Computed values

When ZrMgBaSe₄ (P4/nbm, tetragonal) (+2.4% biaxial strain in the (001) plane, other dimensions held) is calculated with HSE06, the lowest Γ-point phonon frequency excluding acoustic modes (imaginary reported as negative) is 37.12 cm^-1.
When SrSi2 (P63/mmc) is calculated with PET-OMat-S (machine-learned potential), the lowest Γ-point phonon frequency excluding acoustic modes (imaginary reported as negative) is 90.15 cm^-1.